Formula; Symmetry; Case; Theory; Remark; Result
Si; -; arsenic interstitial (Asᵢ), charge 0, spin 1/2, about Cs symmetry, nucleus: Si with 4 Si at 2.32 to 2.36 Å, 4.72 Å from the atom with the most spin, mean of 2 alike; PBEsol on HSE06 geometries; -; net spin on the atom (in its Voronoi cell) 0.032 electrons
4H-SiC; -; pair made of a chlorine dopant on a carbon site and a hydrogen interstitial (Cl_C–Hᵢ), 4H polytype, charge +1, spin 1/2, on the quasi-cubic site of C, about C1 symmetry, nucleus: Cl with 4 Si at 2.21 to 2.51 Å, part of the defect, 2.51 Å from the atom with the most spin; HSE06; -; "net spin on the atom (in its Voronoi cell) 0.023 electrons; net s spin on the atom (in its PAW sphere) 0.008 electrons; net p spin on the atom (in its PAW sphere) 0.006 electrons; net d spin on the atom (in its PAW sphere) 0.003 electrons"
polar orthorhombic HfO₂; Pca2₁, No. 29; silicon dopant on a hafnium site (Si_Hf), charge +1, spin 1/2, about C1 symmetry, nucleus: Hf with 7 O at 2.00 to 2.72 Å, 2.72 Å from the atom with the most spin; r2SCAN on HSE06 geometries; the electron may be partly the host's own; net spin on the atom (in its Voronoi cell) -0.003 electrons
α-quartz SiO₂; P3₂21, No. 154; interstitial oxygen (Oᵢ), charge +1, spin 1/2, about C1 symmetry, nucleus: Si with 4 O at 1.60 to 1.63 Å, 4.03 Å from the atom with the most spin; PBEsol on HSE06 geometries; -; net spin on the atom (in its Voronoi cell) 0.000 electrons